DFT (r2SCAN) predicts that an ordered alloy with B on 1 of 32 Si sites in Si in Fd-3m (neutral Si31B cell of symmetry I-43m, in shear on (111) along [11-2], other stresses relaxed) has a τ_true at shear strain γ = 21% of 8.43 GPa, a τ_true at shear strain γ = 24.5% of 8.74 GPa, a τ_true at shear strain γ = 28% of 9.14 GPa, a τ_true at shear strain γ = 31.5% of 9.47 GPa and a τ_true at shear strain γ = 35% of 9.27 GPa.